First-principles data

An F atom (bonded to 3 Mo of the surface; one of 2 alike) of reacted XeF2 (split into Xe (on Mo) and 2 × F (on Mo)) on clean Mo(110) (at a coverage of 0.89/nm²) was studied in PBEsol ΔSCF on r2SCAN+rVV10 geometries (remark: its lab check passed, but had no case like this; other products may be lower), where its F 1s core-level binding energy relative to EF (calibrated against one experimental peak) equals 684.76 eV.
Within LAK ΔSCF on r2SCAN geometries, an O atom (of a hydroxyl; neighbours Zn at 2.01 Å (which has 4 O), Zn at 2.09 Å (4 O), Zn at 2.18 Å (4 O); H at 0.969 Å; 0.97 Å from the defect) at interstitial H (charge +1; as a hydroxyl; nearest metals Zn at 2.6 Å, Zn at 2.7 Å, Zn at 2.8 Å, Zn at 3.0 Å and Zn at 3.0 Å) in amorphous gallium zinc oxide with an atomic Ga:Zn ratio of 1:5 (remark: a learned potential made the glass; includes a lasting rearrangement of the glass; without the cell's charged background, about 0.2 eV higher per unit of positive charge) is found to have a ΔEB(O 1s) with respect to the pristine-film O average of 1.72 eV.
An O atom (bonded to 3 In; to 4 In without the defect; 1.83 Å from the defect) at an O vacancy (charge +2; the missing O was bonded to 4 In; nearest metals In at 2.1 Å, In at 2.2 Å, In at 2.3 Å, In at 2.3 Å and In at 3.4 Å) in amorphous In-Zn oxide (In:Zn = 5:1) was studied in r²SCAN (remark: such values missed their lab check; a learned potential made the glass; includes a lasting rearrangement of the glass), where its C_Q(¹⁷O) equals 4.65 MHz and its quadrupole asymmetry parameter η equals 0.15.
Within ωB97X-D3(BJ), gaseous WFCl3⁻ (quartet, anion of: trichlorofluorotungsten) is found to have a tungsten–fluorine distance of 1.923 Å, a distance from central W to ligand Cl of 2.368 Å, a minimum bond angle θ(Cl–W–Cl) of 91 deg, a θ_max(Cl–W–Cl) of 178 deg, a narrowest Cl–W–F angle of 89 deg and a widest Cl–W–F angle of 180 deg.
A vacancy of Al in wurtzite AlN in P63mc (net spin 1 μB at charge -2 and 0 μB at charge -3, in a metastable form at charge -2) was studied in r²SCAN (remark: other motions may carry the capture; the carrier moves to other atoms on the way, and a lower barrier may exist; such barriers missed their lab check, and real ones can be far lower), where its Marcus activation energy for hole capture by the defect in charge state -3 equals 1.36 eV.
The reaction O-H* + Hf(MeCp)2Me(OMe) → O-Hf(MeCp)2(OMe)* + CH4 (Hf(MeCp)2Me(OMe) = methoxo(methyl)bis(methylcyclopentadienyl)hafnium) at a full inhibitor layer of butylphosphonic acid (bound by BuPO3H2 + OH* → PC4H10O3* + H2O; 3.4 per nm²) on a-SiO2 (4.1 OH/nm²) (1.45 nm² supercell, gas pressure 10 Pa) was studied in transition-state theory on rev-vdW-DF2//r2SCAN+rVV10 (remark: not checked against measurements; from a constrained structure, not a true saddle; one patch of a glass that a learned potential made; the final products' energy is unknown; the slab has a lower form; with estimated vibrations), where its log10 of the site-normalized net reaction rate in s⁻¹ at 150 °C, with competing channels neglected equals -51.6, its log10 of the site-normalized net reaction rate in s⁻¹ at 250 °C, with competing channels neglected equals -42.5 and its log10 of the site-normalized net reaction rate in s⁻¹ at 350 °C, with competing channels neglected equals -36.3.
Substitutional B on the Si site next to substitutional Hf on the Si site in beta-trisilicon tetranitride (charge state -1, C1 symmetry, close to Cs) was studied in PBEsol at r2SCAN's lattice, where its shortest B–N bond length at the defect equals 1.522 Å.
An inhibitor layer of 1-octanethiol (bound by OctSH → C8H17S* + ½ H2) on bare Cu(111) (1.48 nm² cell) was studied in rev-vdW-DF2//r2SCAN+rVV10 (remark: r2SCAN+rVV10 missed its lab check on layers' densities and losses), where its incremental reaction energy per molecule from 4 to 4.7 molecules per nm² equals -1.25 eV, its incremental reaction energy per molecule from 4.7 to 5.4 molecules per nm² equals -1.39 eV, its incremental reaction energy per molecule from 5.4 to 6.1 molecules per nm² equals -1.83 eV and its incremental reaction energy per molecule from 6.1 to 6.7 molecules per nm² equals 3.00 eV.
Within r2SCAN+rVV10, aminated monoclinic HfO2(001), with 3.8 bridging NH2 and 3.8 bridging OH per nm², after replacing 0.9 NH2 per nm² by Br (1.05 nm² cell) (remark: a rebuilt layer, which a real surface needn't reach; the starting surface has a lower form) is found to have a Q_Bader (mean, before modification) of surface Hf that ends up bonded to 1 added Br of 2.66 e, a q_Hf from Bader analysis, averaged over surface Hf with 1 bonded added Br, after modification of 2.65 e, a mean Hf–O back-bond length before modification, for back bonds that stay intact, surface Hf bonded to 1 of the added Br of 2.086 Å and an average backbond length to O after the modification for surface Hf bound to 1 of the added Br (intact backbonds only) of 2.098 Å.
Within B3LYP-D4/C-PCM, the second intermediate in the aqueous cleavage of the Ge-N bond of Ge(OH)3-NH2 (a cluster model of the oxidised surface of a nitride of Ge) by OH⁻ (3 further explicit waters, etchant at 1 mol/L, associative path; at this point: adduct) is found to have a Ge–N_LG distance (LG: leaving group) of 2.114 Å.
a free-standing (-111) film of 6 cation layers cut from monoclinic (P21/c) HfO2 (bare, doped with 2 Lu for Hf and 1 O vacancy per 44 Å² cell, dopants in the second cation layer) was studied in PBEsol on r2SCAN+rVV10 geometries (remark: the same calculation in r2SCAN+rVV10 missed its lab check), where its segregation energy from the film's middle (negative if favorable) equals -0.165 eV per Lu.
Within HSE06, the Ca interstitial in c-elemental silicon (μ_tot(q = +1) = 1 μB, μ_tot(q = 0) = 2 μB) (remark: the spin is unsure; depends on the cell's size; such values missed their lab check) is found to have a lattice relaxation energy in charge state +1, starting from the relaxed structure of charge state 0 of 0.02 eV, a S (q = +1, from the q = 0 geometry) of 0.61, an effective phonon energy ħΩ in charge state +1, along the +1/0 configuration coordinate of 29 meV, a lattice relaxation energy in charge state 0, starting from the relaxed structure of charge state +1 of 0.01 eV, a S (q = 0, from the q = +1 geometry) of 0.53 and an effective phonon energy ħΩ in charge state 0, along the +1/0 configuration coordinate of 26 meV.